Calculated properties

formula & space group & case & method & remark & result & measured \\
\hline
Cs2NbF4 & I4/mmm & - & PBEsol & - & bulk modulus 44 GPa & - \\
Ba2LaRuO6 & R-3 & +2% uniaxial strain along [0001], other dimensions held & PET-OMat-S+D3(BJ) (machine-learned potential) & not the ground state & energy difference ΔE with respect to the unstrained lattice 3.124 meV per atom; longitudinal stress in uniaxial tension (+) or compression (−) 3.064 GPa & - \\
α-PbO2-type GeO2 & - & [001]–[010] shear strain: +1.8% & r²SCAN & - & lowest optical phonon frequency at Γ (imaginary shown as negative) 195.6 cm⁻¹ & - \\
AlCuGaRu & F-43m, cubic & - & PBEsol & - & bulk modulus 177 GPa & - \\
N2Sc2Zr & R-3m, rhombohedral & - & PET-MAD-S 1.6 (machine-learned potential) & - & elastic stiffness c44 35.77 GPa; Poisson's ratio (Hill) 0.260 & - \\
CK3N4NaSi & Cm, monoclinic & - & r²SCAN & - & mass per unit volume 2.077 g/cm^3; mean nearest-neighbor separation 1.917 angstrom; lattice parameter along the a axis 11.88 angstrom; b lattice parameter 5.572 angstrom; cell parameter along the c axis 5.728 angstrom; interaxial angle β in the conventional cell 94.14 ° & - \\
CaNiP2Pd & F222, orthorhombic & - & HISS & - & electronic density of states near the Fermi level (within about 0.4 eV) 0.293 states/eV per atom & - \\
Al3InN3P & Amm2, orthorhombic & - & LDA & - & electronic density of states near the Fermi level (within about 0.2 eV) 0.112 states/eV per atom & - \\
ordered Cd0.5Hg0.5SbAs & Pm, monoclinic & - & WC & doubtful: it includes the strain energy of another functional's geometry & mixing energy relative to HgSbAs and CdSbAs in the R3m structure 3.442 meV per atom & - \\
RbInO2 & R-3m & -1.5% uniaxial strain along [0001] & BEEF-vdW & - & energy difference ΔE with respect to the unstrained lattice 1.761 meV per atom; longitudinal stress in uniaxial tension (+) or compression (−) -2.103 GPa & - \\
GeRu2SiY & I4mm, tetragonal & ε_biax = +1% in the (001) plane & PET-OMat-S (machine-learned potential) & without LO-TO splitting & highest phonon wavenumber at q = 0 (without LO–TO splitting) 380 cm⁻¹ & - \\
ordered Mg0.125Cd0.875S0.125Se0.875 & P3m1, trigonal & ε_biax = -1.5% in the (0001) plane & PBEsol & - & theoretical energy band gap 0.63 eV & - \\
post-perovskite CaO3Sn & - & [100] axis strained uniaxially by -1% & PBEsol & - & lowest optical phonon frequency at Γ (imaginary shown as negative) 85.88 cm⁻¹; relative permittivity ε_r (electronic contribution, averaged over directions) 4.313; orientationally averaged refractive index in the long-wavelength limit 2.077 & - \\
NiAg5 & Cmmm & -0.75% biaxial strain in the (001) plane & PBEsol & without LO-TO splitting & highest phonon wavenumber at q = 0 (without LO–TO splitting) 194 cm⁻¹ & - \\
CdPdRhSc & F-43m, cubic & - & r2SCAN+rVV10 & - & volume 16.4 Å^3/atom & - \\
CaInLi2S4 & I-42m, tetragonal & - & PET-MAD-S 1.6 (machine-learned potential) & - & E_f -1.28 eV/atom & - \\
ordered GaP0.2As0.4Sb0.4 & Imm2, orthorhombic & - & PBEsol & - & Hill shear modulus 38.96 GPa; E_VRH 96.99 GPa; Poisson's ratio (Hill) 0.245; empirically estimated Vickers hardness 5.883 GPa; isotropic aggregate V_P 4.670 km/s & - \\
BPSi2 & I-42d, tetragonal & - & r²SCAN & - & hole conductivity effective mass (directional harmonic mean) 0.285 m_0; Hill shear modulus 106.7 GPa; E_VRH 249.7 GPa; elastic stiffness c11 236.6 GPa; elastic stiffness c12 71.78 GPa & - \\
Mg5HgS2Se2Te2 & P1 & - & LDA & - & E_f -1.02 eV/atom & - \\
Zr2TiNbGe2 & P-4m2 & - & LDA & - & electronic density of states near the Fermi level (within about 0.4 eV) 0.604 states/eV per atom & - \\
C4NbSi3 & P3m1, trigonal & - & PBEsol & - & electronic density of states near the Fermi level (within about 0.2 eV) 0.321 states/eV per atom; Hill shear modulus 102.8 GPa; E_VRH 265.4 GPa; elastic stiffness c11 424.4 GPa; elastic stiffness c12 114.9 GPa; elastic stiffness c13 85.49 GPa & - \\
BeZr & Cmcm, orthorhombic & - & PBEsol & - & bulk modulus 107 GPa & - \\
A15 Ta3Au & Pm-3n & +1% uniaxial strain along [001] & HSE12s & - & theoretical energy band gap 0.00 eV & unstrained Ta3Au (A15, Pm-3n): band gap = 0 eV (a metal, no gap) \\
InGa4As5 & I-4m2 & - & r²SCAN & - & E_f -0.43 eV/atom & - \\